{"compound": "NaTl2SbTe4", "space_group": "I-42m", "method": "r2SCAN+rVV10", "ρ_calc [g/cm³]": 6.59, "ΔE vs. competing phases [meV atom⁻¹]": 50, "E_coh [eV/atom]": 2.69}
{"compound": "orthorhombic RuSeTe", "space_group": "Pca2₁", "method": "HSE06", "calculated minimum direct energy gap [eV]": 1.31}
{"compound": "B11 AuTi", "space_group": "P4/nmm", "method": "r2SCAN", "bulk modulus B0 [GPa]": 156}
{"compound": "orthorhombic CuFe₂O₈Sr₃", "space_group": "Pmmm", "method": "r2SCAN", "total magnetic moment per atom [Bohr magnetons per atom]": 0.00}
{"compound": "monoclinic ClCsO₃U", "space_group": "C2/m", "method": "r2SCAN", "E_form [eV/atom]": -2.92}
{"compound": "CuAu-ordered silver indium diselenide", "space_group": "P4̄m2", "measured": "AgInSe2 (I-42d): cohesive energy = 3.122 eV per atom (heat of atomization); AgInSe2 (chalcopyrite, I-42d): density = 5.81 g/cm³ (X-ray)", "method": "r2SCAN+rVV10", "ρ_calc [g/cm³]": 5.74, "ΔE vs. competing phases [meV atom⁻¹]": 12, "E_coh [eV/atom]": 3.29}
{"compound": "tetragonal AuPd₃S₄", "space_group": "P4₂/m", "method": "r2SCAN", "E_form [eV/atom]": -0.35}
{"compound": "tetragonal Cu₃NaO₄", "space_group": "P4/mmm", "method": "r2SCAN", "atomic volume [Å³/atom]": 12.1}